First-principles data

At the SG4 level, the (010) surface of Zr2IrP (P21/m) (3.8 Å film) shows an E_vac − EF of 3.56 eV. At the r2SCAN meta-GGA level, Cs3Rb3Bi2 (P3m1) shows a bulk elastic modulus of 9 GPa.